Simulation summary

[B3LYP-D4/C-PCM with no outer waters] [As(C6H4O2)(OH)] dissolved in water, trigonal pyramidal, singlet, ligand bound by 2 phenolic O; ligand, in any protonation state: catecholate: bond length from As to the ligand's phenolic O = 1.852 Å, r(As-OH) = 1.810 angstrom